Calculated properties

crystal  space group  system  functional  calculated minimum vertical band gap [eV]  ΔE vs. the undeformed cell [meV per atom]  average in-plane stress (tensile positive) [GPa]
Zn8SeTe7  P3m1  -2% biaxial strain in the (10-10) plane  DFT-HSE06  1.597  6.782  -1.951